The etch step (*O)3Si(OH) + HF(g) + HF(g) → (*O)2SiF(OH) + *OH + HF(g) (HF breaking the Si-O back bond, with a second HF as the proton's relay) on a-SiO2 with a free-OH surface coverage of 1.4 groups/nm² (surface Si with pre-reaction bonds to O of 1.62, 1.63, 1.65 and 1.66 Å, of which the 1.66 Å one breaks, lateral cell area 1.45 nm²) was studied in RPBE//r2SCAN+rVV10 (remark: not checked against measurements; a lower adsorbed state, with the proton already passed, may exist; one patch of a glass that a learned potential made; one site of one small amorphous model; the surface is metastable, as it has a lower form), where its co-adsorption energy of both molecules before reaction (negative if bound) equals -0.54 eV.
The etch step (*Si)2(*SiH)Si(NH2) + HF(g) + H2O(g) → (*Si)2(*SiH)SiF + H2O(g) + NH3(g) (HF replacing NH2, with H2O as the proton's relay) on Si(100)-(2×1), with one NH2 and one H on each dimer, and every NH2 on the same side of the row (1.18 nm² cell) was studied in HSE06-D3(BJ)//r2SCAN+rVV10 with a ωB97M-V cluster correction (remark: not checked against measurements), where its co-adsorption energy of both molecules before reaction (negative if bound) equals -1.28 eV, its reaction energy (from the separated reactants to the separated products) equals -0.81 eV, its reaction energy (from the separated reactants to the adsorbed products, before desorption) equals -1.52 eV and its desorption energy of both gaseous products equals 0.71 eV.
Within rev-vdW-DF2//r2SCAN+rVV10, the etch step (*N)2SiF2 + HF(g) + NH3(g) → (*N)SiF3 + *NH + NH3(g) (HF breaking the Si-N back bond, with NH3 as the proton's relay; once the site has reacted with 1 HF) on Si3N4 (amorphous, surface F: 4.3 nm⁻², surface NH: 4.3 nm⁻²) (fourfold-coordinated Si, initially 1.58/1.58 Å from its F neighbors and 1.72/1.74 Å from its N neighbors, 1.72 Å bond dissociates, 1.16 nm² simulation cell) (remark: not checked against measurements; a lower adsorbed state, with the proton already passed, may exist; one patch of a glass that a learned potential made; one site of one small amorphous model; the surface is metastable, as it has a lower form) is found to have a co-adsorption energy of both molecules before reaction (negative if bound) of -1.27 eV.